1. amorphous Ga-Zn oxide (Ga:Zn = 1:5), O atom (bonded to 3 Zn; to 4 Zn without the defect; 3.25 Å from the defect) at interstitial H (charge +1; as a hydroxyl; nearest metals Zn at 2.4 Å, Ga at 2.5 Å, Zn at 2.6 Å, Zn at 2.6 Å and Zn at 2.8 Å): HSE06 on r2SCAN geometries (remark: such values missed their lab check; a learned potential made the glass; includes a lasting rearrangement of the glass) quadrupole coupling C_Q of ¹⁷O 4.30 MHz
2. slab model of the monoclinic Hf0.5Zr0.5O2 (110) surface (P21/c, free-standing, 8 cation layers), Hf and Zr in alternate planes, with 3 × (O added as a peroxide) on each face per 38 Å² cell: r2SCAN+rVV10 (remark: the same calculation in HSE06 missed its lab check; the k-mesh can miss a band edge) ionisation energy (from the bulk band edge, face with the higher vacuum level) 8.43 eV, ionisation energy (from the bulk band edge, face with the lower vacuum level) 7.92 eV
3. zinc-blende ZnS(110) with 2/3 ML molecular H2S and 1/3 ML dissociated H2S (SH + H), ML counted per top Zn, reaction S-H* + WF6 → S-WF5* + HF (first ligand exchange), 1.22 nm² cell: r2SCAN+rVV10 (remark: the reference surface relaxed to a lower form) Bader charge of the reacting S atom at the transition state -0.82 e, Bader charge of the reacting H atom at the transition state 0.53 e, Bader charge of the reacting W atom at the transition state 3.25 e, Bader charge of the reacting F atom at the transition state -0.68 e
4. diffusion of the interstitial F along the coincidence interface of tetragonal WSi2(110) with Ti-terminated TiN(111), matched at 4:9 surface cells, rotated by 0.2°, TiN strained by 1.2% and 0.4%: r2SCAN meta-GGA (remark: this method missed its lab check; an idealized interface) segregation energy from the same defect in bulk WSi2 (negative if bound) -4.47 eV
5. acetic acid adsorbed on GaN(0001), with H on three in four of the top Ga atoms, coverage 0.95 per nm², intact: r2SCAN+rVV10 (remark: the slab has an unscreened polarization field; at best metastable, as a reacted form is lower in r2SCAN+rVV10) shortest bond from adsorbate O to surface Ga 1.95 Å, largest change in C-O bond length on adsorption -0.058 Å, largest change in O-H bond length on adsorption 0.033 Å, largest change in C-C bond length on adsorption -0.013 Å
6. Pt(MeCp)Me3 adsorbed on bare monoclinic HfO2(001), coverage 0.95 per nm², intact: rev-vdW-DF2//r2SCAN+rVV10 (remark: not checked against measurements; partly dissociated, with a bond stretched by over 18%; the surface is metastable, as it has a lower form; a bond of the surface opens) adsorption energy (negative if bound) -1.98 eV
7. OH-terminated α-cristobalite SiO2(101) with 4.9 single Si-OH groups per nm², band of the Si-O stretch of OH bonded to Si (mixed with the motion of the slab's own bonds; 3 modes per cell) at the reacting site after the step O-H* + SiMe3(NMe2) → O-SiMe3* + HNMe2, 1.6 nm² cell: rev-vdW-DF2 (remark: not checked against measurements; the product may have lower forms) infrared intensity (per cell, field normal to the surface) 21 km/mol
8. Si(111) with a full layer of H, one on each top Si atom, etch step (*Si)SiI3 + I(g) → *Si• + SiI4(g) (I• breaking the last Si-Si back bond; once the site has reacted with 2 HI), 1.15 nm² cell: r2SCAN+rVV10 (remark: its electronic state is in doubt; other bonds change too) Si-I distance at the transition state (a bond that the reaction forms) 3.01 Å, Si-Si distance at the transition state (a bond that the reaction breaks) 2.80 Å, lower bound on the transition state's imaginary frequency 297 cm-1
9. gaseous Hf(OMe)4(NMe3)⁺, doublet, in loosely held pieces, cation of: tetramethoxo(trimethylamine)hafnium: ωB97X-D3(BJ) zero-point energy 7.822 eV
10. tin substituted for silicon at the (113) twin boundary in C54-structured TiSi2, one solute atom per 0.72 nm², with a the shortest axis and c the longest: r2SCAN meta-GGA (remark: not checked against measurements; the fracture surfaces are metastable) Rice-Wang change in the work of separation per solute atom (negative if embrittling) (solute at its most stable site on either fracture surface) -0.65 eV, change in the work of separation per area (solute at its most stable site on either fracture surface) -0.15 J/m², free-surface segregation energy from a substitutional site in bulk TiSi2 (negative if bound) (solute at its most stable site on either fracture surface) -1.72 eV
11. Ag at the Σ3 (112)[1-10] symmetric tilt grain boundary in fcc Rh, one solute atom per 0.71 nm²: r2SCAN meta-GGA (remark: not checked against measurements) free-surface segregation energy from a substitutional site in bulk Rh (negative if bound) (solute left where the cleavage finds it) -0.74 eV
12. amorphous mixed oxide of indium, gallium and zinc in the atomic proportions 1:2:1, O atom (bonded to 2 Ga and 2 Zn; 2.81 Å from the defect) at interstitial H (charge +1; as a hydroxyl; nearest metals Zn at 2.2 Å, Zn at 2.6 Å, Ga at 2.7 Å, Ga at 2.8 Å and In at 2.9 Å): HSE06 on r2SCAN geometries (remark: such values missed their lab check; a learned potential made the glass) quadrupole coupling C_Q of ¹⁷O -2.62 MHz
13. amorphous ternary oxide containing gallium and zinc in a mole ratio of 2 to 1, O atom (neighbours Ga at 1.87 Å (which has 5 O), Ga at 1.92 Å (3 O), Zn at 1.93 Å (4 O); 3.07 Å from the defect) at an O vacancy (charge 0; the missing O was bonded to 3 Ga; nearest metals Ga at 1.6 Å, Ga at 1.7 Å, Ga at 2.4 Å, Ga at 2.8 Å and Zn at 3.1 Å): r2SCAN with half a core hole (remark: such values missed their lab check; a learned potential made the glass; includes a lasting rearrangement of the glass) shift of the onset of the O K-edge absorption (relative to the same atom without the defect) -0.55 eV, shift of the centroid of the O K-edge absorption (relative to the same atom without the defect) -0.05 eV
14. reaction Co(EtCp)2* + H* → Co(EtCp)* + EtCpH* on Co/Si-terminated CoSi2(110), EtCpH: 1-ethylcyclopentadiene: optB88-vdW//rev-vdW-DF2 (remark: the same calculation in rev-vdW-DF2 missed its lab check; DFT didn't follow the whole path) activation barrier from the separately adsorbed reactants 1.67 eV
15. O_i defect in amorphous In-Ga-Zn oxide, cation ratio In:Ga:Zn = 3:2:1, at a site where it rests at charge 0 as a peroxide ion, with O bonded to In at 2.11 Å, In at 2.34 Å, In at 2.56 Å, and O bonded to In at 2.17 Å, In at 2.26 Å, In at 2.31 Å: HISS (remark: a learned potential made the glass; not checked against measurements, and a related check on crystals missed; a single hole may be bound too weakly; one site in one model; a lower form exists; includes a lasting rearrangement of the glass) transition level below conduction band (-1/-2) 1.67 eV, transition level above valence band (-1/-2) 1.77 eV
16. CuAl2 (#140), random substitution of aluminum by antimony, 2.9 per 100 lattice sites, or 4% of the Al sites: r2SCAN on PBEsol geometries rough share of the projected density of states at the Fermi level (on Cu) 54 %, rough share of the projected density of states at the Fermi level (on Al) 43 %, rough share of the projected density of states at the Fermi level (on Sb) 3 %
17. isolated Hf adatom at the A-type step (square microfacet) of Ir(111): RPBE (remark: the same calculation in r2SCAN+rVV10 missed its lab check on metal adatoms) adsorption energy at the step's foot, from the free atom (negative if bound) -8.482 eV
18. clean hexagonal La2O3(0001), band of the Si-O stretch of O bonded to three La and Si (mixed with the rock of CH3 bonded to Si; skeletal bend at La bonded to six O; the lower in wavenumber of 2 such; one mode per cell) at the reacting site after the step SiMe3(NMe2) → SiMe3* + NMe2*, 1.2 nm² cell: GGA-PBEsol (remark: such values missed their lab check in r2SCAN+rVV10; the product may have lower forms) harmonic wavenumber 776 cm-1
19. HCl* dissociation to Cl* + H* on P-precovered (10.2 nm⁻²) Si-terminated IrSi(011) (axes b < a < c), 1.57 nm² cell: rev-vdW-DF2 (remark: this method missed its lab check on clean surfaces' barriers; the surface itself rearranges; the layer rearranges into a higher form than its reference, and a lower one may exist; an adsorbed state may be short-lived) reverse activation barrier from the separately adsorbed products 0.75 eV
20. β-Si3N4(0001) with 6.0 NH2 and 6.0 NH per nm², band of the symmetric Si-C stretch of CH3 bonded to Si (mixed with the symmetric Si-N stretch of NH bonded to two Si; 2 modes per cell) at the reacting site after the step N-H* + SiMe3(NMe2) → N-SiMe2(NMe2)* + CH4, 1.5 nm² cell: r2SCAN+rVV10 (remark: such values missed their lab check in r2SCAN+rVV10; the product may have lower forms) harmonic wavenumber of the band's lowest mode 690 cm-1, harmonic wavenumber of the band's highest mode 702 cm-1
21. Ta2Si (#140), free-standing wire, 0.85 nm across and running along [001],, 18 atoms per repeat, as Ta12Si6, 300 K, current along the wire: PBEsol + non-self-consistent spin-orbit coupling on rescaled r2SCAN geometries (remark: not checked against measurements; functionals differ widely on its moments) ballistic conductance 2.02 G₀, ballistic conductance per cross-sectional area 0.276 ×10¹⁵ S/m², ratio to the bulk's ballistic conductance per area 0.853, ratio to the bulk's conductivity (at the same constant relaxation time) 0.339
22. Pd2Al3 (#164), unsupported (11-20) film with a thickness of 0.21 nm, made, 1 atomic layer, 300 K, current along [0001]: PBEsol on rescaled r2SCAN geometries (remark: not checked against measurements) ballistic conductance per width (Fermi level shifted by -0.2 eV) 3.26 G₀/nm, ballistic conductance per width (Fermi level shifted by -0.1 eV) 3.48 G₀/nm, ballistic conductance per width (Fermi level shifted by +0.1 eV) 3.82 G₀/nm, ballistic conductance per width (Fermi level shifted by +0.2 eV) 3.67 G₀/nm
23. sapphire (Al2O3), Cu in an interstitial position, net spin 1 μB at charge 0 and 0 μB at charge -1, in a metastable form at charge -1: r2SCAN meta-GGA (remark: one charge is never the lowest (negative U); from an extrapolated curve; such values missed their lab check) relaxation energy (charge -1, from the geometry of charge 0) 1.21 eV, Huang Rhys factor (charge -1, from the geometry of charge 0) 34
24. 2H-WSe2 (P63/mmc), N on Se's site next to P on Se's site, 2H polytype, at the measured lattice, charge 0, C1 symmetry, atom: the defect's P, with 3 W as neighbours: r2SCAN meta-GGA on-site force constant (stiffest axis, with all other atoms held) 13.7 eV/Å², on-site force constant (middle axis, with all other atoms held) 12.6 eV/Å², on-site force constant (softest axis, with all other atoms held) 12.3 eV/Å²
25. amorphous Ga-Zn oxide (Ga:Zn = 1:1), O atom (neighbours Ga at 1.88 Å (which has 4 O), Zn at 1.93 Å (4 O), Ga at 1.96 Å (5 O)), defect-free, quenched sample 1, 1 eV broadening, energy scale calibrated to ZnO's measured peak: LAK with a full core hole on r2SCAN geometries (remark: not checked against measurements; a learned potential made the glass) peak cross-section of the O K-edge absorption (1st of 4 peaks) 1.26 Mb, peak cross-section of the O K-edge absorption (2nd of 4 peaks) 0.96 Mb, peak cross-section of the O K-edge absorption (3rd of 4 peaks) 0.49 Mb, peak cross-section of the O K-edge absorption (4th of 4 peaks) 0.46 Mb
26. Al8SbAs7 (#216), Mo in an interstitial position, an ordered alloy: r2SCAN with HSE06 band edges (remark: a lower state may be missing; a further charge may be stable; a charge may not be stable) highest stable charge 2 e
27. free-standing fluorite (Fm-3m) CeO2(111) slab with 5 cation layers, with 3 × (O replaced by NH) on each face per 51 Å² cell: r2SCAN+rVV10 (remark: not checked against measurements) effective coordination number in cation layer 1 (counted from the surface, mean of both faces) 7.0, effective coordination number in cation layer 2 (counted from the surface, mean of both faces) 8.0, effective coordination number in cation layer 3 (counted from the surface, mean of both faces) 8.0
28. O in-diffusion at the Si-terminated (10-11) surface of hexagonal MoSi2, the most weakly bound atom of an adsorbed layer of 5.6 O atoms/nm² (4 per cell), with the others left on the surface, from its most stable site up to 2.15 Å deep to that 2.15 to 4.3 Å deep: r2SCAN+rVV10 on rescaled rev-vdW-DF2 geometries (remark: not checked against measurements; not the effective barrier, as the route passes a lower minimum that would trap the atom) energy of the saddle point relative to the starting site (without zero-point energy) 1.86 eV
29. amorphous ternary oxide containing indium and zinc in a mole ratio of 1 to 1, In atom (neighbours O at 2.04, 2.04, 2.10, 2.20 and 2.59 Å; nearest metal Zn at 3.00 Å; 2.74 Å from the defect) at an O vacancy (charge +2; the missing O was bonded to 4 In; nearest metals In at 2.6 Å, In at 2.7 Å, In at 2.7 Å, In at 2.8 Å and Zn at 3.4 Å): HSE06 on r2SCAN geometries (remark: such values missed their lab check, which had only other elements; a learned potential made the glass; includes a lasting rearrangement of the glass) quadrupole coupling C_Q of ¹¹⁵In 321 MHz, field-gradient asymmetry η 0.46
30. gas-phase protolysis Rh(EtCp)(chd) + N2H4 → Rh(NH2NH)(chd) + EtCpH, EtCpH: 1-ethylcyclopentadiene, chd: 1,3-cyclohexadiene: ωB97X-D3(BJ) Rh-C distance (reacting bond in the first reactant) 2.21 Å, Rh-C Mayer bond order (reacting bond in the first reactant) 1.84, Hirshfeld charge on the Rh in the first reactant 0.33 e, H-N distance (reacting bond in the second reactant) 1.02 Å, H-N Mayer bond order (reacting bond in the second reactant) 0.99
31. wurtzite AlN (#186), O in an interstitial position, neutral: HSE06 (partly with r2SCAN force constants) + T-matrix (remark: not checked against measurements) lowest resonant phonon-scattering frequency (sharp or broad, from the scattering phase shifts) 5.0 THz
32. bixbyite In2O3, Ti-on-In substitution paired with a Mg-on-In substitution, charge +1, spin 1/2, on the In site with 6 O at a mean 2.18 Å and the In site with 6 O at a mean 2.19 Å, about C1 symmetry, nucleus: In with 6 O at 2.12 to 2.36 Å, 2.36 Å from the atom with the most spin: DD-PBE0 on HSE06 geometries (remark: a lower, rearranged state exists) quadrupole coupling eQVzz/h of ¹¹⁵In 247 MHz, net spin on the atom (in its Voronoi cell) -0.003 electrons